{"compound": "Co₂NiCu", "space_group": "R3m, No. 160", "method": "EAM (force field)", "K0 [GPa]": 159}